We ran ωB97X-D3(BJ) on gaseous TaF5(py)⁻ (doublet, anion of: pentafluoro(pyridine)tantalum) and found that its largest F-Ta-N angle is 180 degrees. We ran r2SCAN+rVV10 on a surface Ru atom (bonded to H and 9 Ru; level with the adsorbate-free surface's top heavy atom; one of 4 alike) beside reacted Si2H6 (split into H2Si2 (on Ru) and 4 × H (on Ru)) on bare Ru(0001) (coverage 0.99 per nm²) (remark: other products may be lower) and found that its bond length Ru-H is 1.90 Å, its shortest bond length Ru-Ru is 2.57 Å and its longest bond length Ru-Ru is 2.75 Å. We ran r2SCAN+rVV10 with HSE06 band edges on S_{Sb} in cubic aluminum antimonide (remark: this method missed its lab check on levels) and found that its zero phonon line (hole capture at charge 0) is 1.50 eV, its relaxation energy (hole capture at charge 0) is 0.10 eV and its emission width at 300 K (hole capture at charge 0) is 0.17 eV. We ran CCSD(T) with measured sublimation enthalpies and rev-vdW-DF2's formation energy of the solid on the reaction MoO2Cl2(g) + 3 SiH3CH3(g) → MoSi2(s) + SiCl2(g) + 2 CO(g) + 15/2 H2(g) + CH3(g) and found that its reaction enthalpy at 298 K is 3.28 eV. When the etch step ClF3(g) → ClF2 (near the surface, with no covalent bond to it) + F (on 1 S), where the ClF2 is held as an anion (ClF3 breaking its Cl-F bond) on monolayer WS2 (computational cell spanning 1.39 nm² in the surface plane) is calculated with r2SCAN+rVV10 (remark: its k-points omit Γ, so the gap may be too wide), the theoretical gap of the thin slab with its surface states (before the step) is 2.11 eV, the theoretical gap of the thin slab with its surface states (at the transition state) is 0.82 eV and the theoretical gap of the thin slab with its surface states (with the products adsorbed) is 0.69 eV. We ran r2SCAN ΔSCF on an O atom (neighbours Ga at 1.85 Å (which has 4 O), In at 2.03 Å (5 O), In at 2.08 Å (5 O); 3.81 Å from the defect) at interstitial H (charge -1; as H on metal; nearest metals Zn at 1.7 Å, In at 1.9 Å, Ga at 2.4 Å, Zn at 3.2 Å and In at 3.3 Å) in a-In–Ga–Zn–O with cation ratio In:Ga:Zn = 3:1:2 (remark: not checked against measurements; a learned potential made the glass; usually not the lowest form at this charge; without the cell's charged background, about 0.2 eV higher per unit of positive charge) and found that its core-level O 1s binding-energy shift (relative to its element's mean in the defect-free film) is 0.14 eV. When the reaction [C2H2N3]* + Mo(CO)6 → [C2H2N3]Mo(CO)5* + CO at a full inhibitor layer of 1,2,4-triazole (bound by triazole + NH2* → C2H2N3* + NH3; 3.4 per nm²) on amorphous Si3N4 with 4.3 NH2 and 4.3 NH per nm² (1.16 nm² cell, gas at 10 Pa) is calculated with transition-state theory on rev-vdW-DF2//r2SCAN+rVV10 (remark: not checked against measurements; its edge-sharing tetrahedra may be unusually reactive; one patch of a glass that a learned potential made; the slab has a lower form; with estimated vibrations), the log10 of the net rate per site in s⁻¹, ignoring competing reactions (150 °C) is -9.4, the log10 of the net rate per site in s⁻¹, ignoring competing reactions (250 °C) is -7.6 and the log10 of the net rate per site in s⁻¹, ignoring competing reactions (350 °C) is -6.2. When Chevrel-phase TlMo₆Se₈ (r2SCAN lattice parameters and atomic positions) is calculated with r2SCAN+SOC + Boltzmann transport with a constant relaxation time (remark: the same calculation in r2SCAN missed its lab check on Hall coefficients for a constant mean free path; a component's sign depends on the scattering that is assumed), the ordinary weak-field Hall coefficient at 295 K (negative if electron-like) (field along a) is 17.7 ×10⁻¹⁰ m³/C, the ordinary weak-field Hall coefficient at 295 K (negative if electron-like) (field along c) is 12.2 ×10⁻¹⁰ m³/C and the ordinary weak-field Hall coefficient at 295 K (negative if electron-like) (averaged over directions) is 15.9 ×10⁻¹⁰ m³/C. When the substitutional-interstitial W-O pair (W on the Cu site) in Cu (copper) in Fm-3m (supercell, N_sites = 108) is calculated with r²SCAN (remark: not checked against measurements; only an order of magnitude, with no vibrational entropy), the log10 of the equilibrium pairing constant (the pairs' concentration over the product of the lone atoms', all per host atom, in dilute solution at 100 °C) is 9.7 and the log10 of the equilibrium pairing constant (the pairs' concentration over the product of the lone atoms', all per host atom, in dilute solution at 400 °C) is 5.7. We ran r2SCAN+rVV10 on ZrO₂ (Pca2₁) ((111) film, biaxial strain ε = +1%, uniform switching, oxygen passing through the cation planes via the Pbcm structure) and found that its volume per cation site (at the transition state) is 33.66 Å³ and its theoretical band gap (at the transition state) is 4.48 eV. We ran ωB97M-V//ωB97X-D3(BJ) on the gas-phase dissociative electron attachment e⁻ + AlH(NMe3) → Al(NMe3) + H⁻ (remark: not checked against measurements) and found that its thermochemical threshold energy at 0 K is 2.46 eV. When V_{O} in zircon-type ZrSiO₄ (charge -1, spin 1/2, about Cs symmetry, nucleus: O with 1 Si at 1.63 Å and 2 Zr at 2.14 to 2.26 Å, 3.98 Å from the atom with the most spin, mean of 2 alike) is calculated with PBEsol on HSE06 geometries, the isotropic ¹⁷O hyperfine coupling a is -11.0 MHz, the axial ¹⁷O hyperfine coupling b (A∥ = a + 2b) is -0.94 MHz and the net spin on the atom (in its Voronoi cell) is 0.019 electrons. We ran scalar-relativistic r2SCAN on the Rh–Cd pair (neutral atoms, isolated) (screened-to-unscreened ratio of the internuclear potential, for the lowest state found) (remark: not checked against measurements) and found that its screening function (2.4 Å apart) is -5.61e-05. When substitutional O₂ on the Se site in a freestanding 2H-WSe₂ monolayer is calculated with r2SCAN+rVV10, the most stable charge with Fermi level in mid gap is 0.00 e. We ran RPBE+D4 on diffusion of the Al vacancy in bulk θ-CuAl2 (remark: the same calculation in r2SCAN missed its lab check) and found that its migration barrier is 0.62 eV. We ran harmonic transition-state theory on RPBE//rev-vdW-DF2 on the splitting of surface-bound PF into adsorbed fluorine and phosphorus atoms on Rh(111) and found that its log10 of the forward rate constant in s⁻¹ (200 °C) is 1.8, its log10 of the forward rate constant in s⁻¹ (300 °C) is 3.7, its log10 of the forward rate constant in s⁻¹ (400 °C) is 5.1 and its log10 of the backward rate constant in s⁻¹ (300 °C, per site at unit coverages) is 9.3.